Computed values

According to r²SCANh, triclinic Rb2Pt4Se3S3 [P1, No. 1] (remark: doubtful: it includes the strain energy of another functional's geometry) has an E_mix (ref. RbPt2Se3 and RbPt2S3, both R-3m) of 3.486 meV/atom.